## TaLaBa2O6 (R-3)
HSE06 results
calculated VBM–CBM gap: 5.2 eV

## K3H2Cl (P-3m1)
HSE06 results
calculated VBM–CBM gap: 4.8 eV

## U2YRb3Te6 (C2/m)
HSE06 results
calculated VBM–CBM gap: 1.3 eV

## GeIrO4 (Cmmm)
HSE06 results
calculated VBM–CBM gap: 0.7 eV

## MgSiS3 (P21/m)
HSE06 results
calculated VBM–CBM gap: 3.0 eV

## Th(SO4)(TeO3) (P21/c)
HSE06 results
calculated VBM–CBM gap: 5.9 eV

## ordered K2CdSn0.5Ge0.5 (Amm2)
HSE06 results
calculated VBM–CBM gap: 0.3 eV

## HoPdBi (F-43m)
HSE06 results
remark: 4f levels left out
calculated VBM–CBM gap: 0.1 eV

## TcTlLiF6 (P-31c)
r2SCAN results
calculated VBM–CBM gap: 2.8 eV

## NiAcF6 (C2/m)
HSE06 results
calculated VBM–CBM gap: 2.7 eV

## WNpRbO6 (Imma)
r²SCAN+U results
calculated VBM–CBM gap: 1.4 eV

## AlPd5Sc6 (Cmmm)
r2SCAN results
calculated VBM–CBM gap: 0.0 eV